Computed values

[DFT-HSE06] Hf3NbC4 (Pmmm): density of states within about 0.2 eV of the Fermi level = 0.151 states/eV per atom